First-principles data

PBEsol gives Sc5InN6 (C2/m) (+1% (001) biaxial strain) (remark: doubtful: the k-points may have missed a band edge, or a crossing of bands) an electron effective mass of 0.36 m_0.

PBE0@PBE predicts that SnSi2 (Imm2) (strained +1.12% in shear between [010] and [001]) has a calculated Eg (direct) of 1.860 eV.